First-principles data

baddeleyite-type hafnium oxide, Sn_{Hf}-F_{O}, charge -1, on the O site with 3 Hf at 2.04 to 2.14 Å, atom: F with 2 Hf at 2.05 to 2.19 Å, 1 Sn at 2.38 Å and 2 O at 2.41 to 2.64 Å, part of the defect | r²SCAN | ground-state Bader charge of F: -0.79 e
non-crystalline SiO2 carrying 4.1 Si-CH3 terminations per nm² of surface, F atom (bonded to C of the surface) of reacted XeF2 (split into Xe (with no bond to the surface), CH3F (with CH3 from the slab, with no bond to the surface) and F (on Si)), coverage 0.69 per nm² | r²SCAN on r²SCAN+rVV10 geometries (remark: one small patch, and a learned potential made the glass; other products may be lower) | ground-state Bader charge of F: -0.68 e | Bader charge of F with the core hole (hole charge included): 0.07 e | increase in the adsorbate's Bader electron population with the core hole (an overestimate of the charge transfer): 0.25
bare a-Al2O3 surface, F atom (bonded to H, and to Al of the surface; donating an H bond to O) of intact adsorbed HF, coverage 0.90 per nm² | r²SCAN on r²SCAN+rVV10 geometries (remark: one small patch, and a learned potential made the glass; at best metastable, as a reacted form is lower) | ground-state Bader charge of F: -0.84 e | Bader charge of F with the core hole (hole charge included): -0.04 e | increase in the adsorbate's Bader electron population with the core hole (an overestimate of the charge transfer): 0.19